Compound  Case  Theory  Remark  ΔE from the pre-impact slab and free projectile to the relaxed slab and everything that left it, at rest [eV]
clean Si(100)-p(2×2) asymmetric-dimer surface after addition of 10.2 Cl/nm²  one impact of a neutral 25 eV Ar atom, incident along the normal, aimed at a point 0.1 Å from the highest atom, which is Cl, on a line that passes 0.10 Å from Cl 1.0 Å above the top and 1.68 Å from Si at the top, slab at 0 K  r²SCAN  not checked against measurements; a longer run might end differently; one trajectory, not a mean  3.78